{"formula": "hexagonal La5 Ru1 Sn3", "sg": "P6_3/mcm", "xc": "r²SCAN", "relative mass taken up as H2 in the first step [%]": 0.26}
{"formula": "orthorhombic Ge1 Nb8", "sg": "Fmmm", "xc": "r²SCAN", "relative mass taken up as H2 in the first step [%]": 0.56}